At the r2SCAN+U level, Sc2V2O7(010) surface (No. 12) (on: anion) shows a ΔE_H* (anion site) of -0.43 eV.

According to r2SCAN+U, La4Ti5Si4O22(201) surface (No. 12) has a ΔE_H* (anion site) of -0.08 eV.

According to r2SCAN+U, the (20-1) surface of Fe4Ga2O9 (Cc) has a ΔE_H* (anion site) of -0.87 eV.

At the r2SCAN+U level, Ca3Mo2O7(100) surface (No. 9) shows a ΔE_H* (anion site) of -0.24 eV.